reaction Ni(CH2CHCH2)2* → Ni(CH2CHCH2)* + CH2CHCH2* on Ni-terminated δ-Ni2Si(100) (axes b < a < c) precovered with 5.7 Cl per nm², 1.05 nm² of surface per periodic cell by rev-vdW-DF2 (remark: this method missed its lab check on clean surfaces' barriers; the saddle has no imaginary mode on a rigid slab; close to its periodic image, so may depend on the cell's size) → E_TS − E_IS, with the adsorbed reactant as initial state 0.49 eV, E_TS − E(gas-phase reactant) -1.19 eV
(101) face of α-cristobalite (SiO2) bearing 4.9 single silanols (≡Si–OH) per square nanometre, reaction O-GaMe2* + tBuOH → O-GaMe(OtBu)* + CH4 (co-reactant's ligand exchange; following O-H* + GaMe3 → O-GaMe2* + CH4; the grafted Ga is bonded to one O and one OH of the surface), calculated in a cell of 1.63 square nanometers by transition-state theory on RPBE//r²SCAN+rVV10 (remark: r2SCAN+rVV10 missed its lab check on barriers) → base-10 log of the elementary-step rate constant, in s⁻¹, from the adsorbed initial state at 100 °C -1.5, base-10 log of the elementary-step rate constant, in s⁻¹, from the adsorbed initial state at 200 °C 1.5, base-10 log of the elementary-step rate constant, in s⁻¹, from the adsorbed initial state at 300 °C 3.4, base-10 log of the elementary-step rate constant, in s⁻¹, from the adsorbed initial state at 400 °C 4.8